First-principles data

## sapphire (Al2O3), point defect Pb_Al, charge 0, spin 1/2, about C3 symmetry, nucleus: O with 3 Al at 1.84 to 1.96 Å and 1 Pb at 2.33 Å, 2.33 Å from the atom with the most spin, mean of 3 alike
DD-PBE0 on HSE06 geometries results
isotropic ¹⁷O hyperfine constant A_iso: -24.6 MHz
¹⁷O anisotropic hfi parameter (A∥ − a)/2: -7.62 MHz
¹⁷O CQ: 2.23 MHz
net unpaired spin inside the atomic Voronoi polyhedron: 0.043 electrons